Simulation summary

tetragonal Mn6In2CN [P4/mmm] by DFT (PBE) (remark: doubtful: it includes the strain energy of another functional's geometry) => enthalpy of formation -0.05 eV per atom